r²SCAN+SOC run on Ti2HfN4 (space group Cmcm, #63), conduction-band electrons (remark: The undoped crystal's own electrons and holes change the coefficient by 10 μV/K or more up to 10²⁰ per cm³ at 300 K, up to 10²⁰ at 600 K and up to 10²¹ at 900 K, and the second set's often at heavier doping and lower temperature too. Those values, of which some even have their sign reversed, hang on the overlap, and on giving electrons and holes the same relaxation time. r2SCAN can close a real gap. HSE06 gives these bands no gap) finished: Seebeck coefficient α for a doping density of 1e+18/cm³ at 900 K = 3 μV K⁻¹
r²SCAN+SOC run on ZnBaGe (space group P6_3/mmc, #194), conduction-band electrons (remark: The undoped crystal's own electrons and holes change the coefficient by 10 μV/K or more up to 10²¹ per cm³ at 300 K, up to 10²¹ at 600 K and up to 10²¹ at 900 K, and the second set's often at heavier doping and lower temperature too. Those values hang on the overlap, and on giving electrons and holes the same relaxation time. r2SCAN can close a real gap. HSE06 gives these bands no gap) finished: Seebeck coefficient α for a doping density of 1e+19/cm³ at 900 K = -1 μV K⁻¹
HSE06+SOC run on K(HF)(H2PO4) (space group P21/c), electrons finished: Seebeck coefficient α for a doping density of 1e+20/cm³ at 900 K = -171 μV K⁻¹
r²SCAN+SOC run on 4H-SnSe2 (space group P6_3mc, #186), positive charge carriers (holes) (remark: The undoped crystal's own electrons and holes change the coefficient by 10 μV/K or more up to 10¹⁸ per cm³ at 600 K and up to 10¹⁹ at 900 K, and the second set's often at heavier doping and lower temperature too. Those values, of which some even have their sign reversed, hang on the gap, and on giving electrons and holes the same relaxation time. r2SCAN usually makes a gap too narrow. HSE06 gives these bands a gap of 1.03 eV) finished: Seebeck coefficient α for a doping density of 1e+19/cm³ at 900 K = 176 μV K⁻¹
HSE06+SOC run on Cu2O (space group P2_1/m, #11), conduction-band electrons finished: Seebeck coefficient α for a doping density of 1e+20/cm³ at 900 K = -79 μV K⁻¹
HSE06+SOC run on Nb2Ba5O10 (space group Cmc2_1, #36), conduction-band electrons finished: Seebeck coefficient α for a doping density of 1e+18/cm³ at 900 K = -657 μV K⁻¹, Seebeck coefficient α for a doping density of 1e+19/cm³ at 900 K = -460 μV K⁻¹, Seebeck coefficient α for a doping density of 1e+20/cm³ at 900 K = -266 μV K⁻¹, Seebeck coefficient α for a doping density of 1e+21/cm³ at 900 K = -96 μV K⁻¹
r²SCAN+SOC run on C4H2KN3O (space group P2_1/c, #14), positive charge carriers (holes) (remark: The holes are so heavy that they may hop rather than move in bands, which the calculation assumes) finished: Seebeck coefficient α for a doping density of 1e+18/cm³ at 900 K = 819 μV K⁻¹, Seebeck coefficient α for a doping density of 1e+19/cm³ at 900 K = 621 μV K⁻¹, Seebeck coefficient α for a doping density of 1e+20/cm³ at 900 K = 422 μV K⁻¹, Seebeck coefficient α for a doping density of 1e+21/cm³ at 900 K = 218 μV K⁻¹
r²SCAN+SOC run on Mg4CdS5 (space group P3m1), holes finished: Seebeck coefficient α for a doping density of 1e+18/cm³ at 900 K = 633 μV K⁻¹, Seebeck coefficient α for a doping density of 1e+19/cm³ at 900 K = 435 μV K⁻¹, Seebeck coefficient α for a doping density of 1e+20/cm³ at 900 K = 241 μV K⁻¹, Seebeck coefficient α for a doping density of 1e+21/cm³ at 900 K = 82 μV K⁻¹
HSE06+SOC run on cubic TaScPb2O6 (space group Fm-3m, #225), positive charge carriers (holes) finished: Seebeck coefficient α for a doping density of 1e+18/cm³ at 900 K = 680 μV K⁻¹, Seebeck coefficient α for a doping density of 1e+19/cm³ at 900 K = 483 μV K⁻¹, Seebeck coefficient α for a doping density of 1e+20/cm³ at 900 K = 292 μV K⁻¹, Seebeck coefficient α for a doping density of 1e+21/cm³ at 900 K = 150 μV K⁻¹
r²SCAN+SOC run on AuCoS2 (space group P6_3/mmc, #194), conduction-band electrons (remark: The undoped crystal's own electrons and holes change the coefficient by 10 μV/K or more up to 10¹⁹ per cm³ at 600 K and up to 10²⁰ at 900 K, and the second set's often at heavier doping and lower temperature too. Those values hang on the gap, and on giving electrons and holes the same relaxation time. r2SCAN usually makes a gap too narrow. HSE06 gives these bands a gap of 1.17 eV) finished: Seebeck coefficient α for a doping density of 1e+18/cm³ at 900 K = -182 μV K⁻¹
HSE06+SOC run on Rh2BaSi9 (space group C2/c, #15), conduction-band electrons finished: Seebeck coefficient α for a doping density of 1e+18/cm³ at 900 K = 81 μV K⁻¹, Seebeck coefficient α for a doping density of 1e+19/cm³ at 900 K = 16 μV K⁻¹
HSE06+SOC run on AuCaP (space group P6_3/mmc, #194), positive charge carriers (holes) finished: Seebeck coefficient α for a doping density of 1e+18/cm³ at 900 K = -41 μV K⁻¹, Seebeck coefficient α for a doping density of 1e+19/cm³ at 900 K = -28 μV K⁻¹, Seebeck coefficient α for a doping density of 1e+20/cm³ at 900 K = 73 μV K⁻¹
HSE06+SOC run on α-PbO2 (space group Pbcn, #60), positive charge carriers (holes) finished: Seebeck coefficient α for a doping density of 1e+18/cm³ at 900 K = -125 μV K⁻¹, Seebeck coefficient α for a doping density of 1e+19/cm³ at 900 K = -120 μV K⁻¹, Seebeck coefficient α for a doping density of 1e+20/cm³ at 900 K = 98 μV K⁻¹, Seebeck coefficient α for a doping density of 1e+21/cm³ at 900 K = 244 μV K⁻¹
r²SCAN+SOC run on Al2Sr3Si2 (space group Immm, #71), conduction-band electrons (remark: The undoped crystal's own electrons and holes change the coefficient by 10 μV/K or more up to 10²¹ per cm³ at 300 K, up to 10²¹ at 600 K and up to 10²¹ at 900 K, and the second set's often at heavier doping and lower temperature too. Those values hang on the overlap, and on giving electrons and holes the same relaxation time. r2SCAN can close a real gap. HSE06 gives these bands no gap) finished: Seebeck coefficient α for a doping density of 1e+20/cm³ at 900 K = -9 μV K⁻¹
HSE06+SOC run on Ge3As2Te6 (space group R3m, #160), conduction-band electrons finished: Seebeck coefficient α for a doping density of 1e+19/cm³ at 900 K = 18 μV K⁻¹, Seebeck coefficient α for a doping density of 1e+20/cm³ at 900 K = 2 μV K⁻¹, Seebeck coefficient α for a doping density of 1e+21/cm³ at 900 K = -65 μV K⁻¹
r²SCAN+SOC run on BiTe (space group P-3m1, #164), conduction-band electrons (remark: The undoped crystal's own electrons and holes change the coefficient by 10 μV/K or more up to 10²⁰ per cm³ at 300 K, up to 10²⁰ at 600 K and up to 10²⁰ at 900 K, and the second set's often at heavier doping and lower temperature too. Those values, of which some even have their sign reversed, hang on the overlap, and on giving electrons and holes the same relaxation time. r2SCAN can close a real gap. HSE06 gives these bands no gap) finished: Seebeck coefficient α for a doping density of 1e+18/cm³ at 900 K = -40 μV K⁻¹, Seebeck coefficient α for a doping density of 1e+19/cm³ at 900 K = -43 μV K⁻¹, Seebeck coefficient α for a doping density of 1e+20/cm³ at 900 K = -75 μV K⁻¹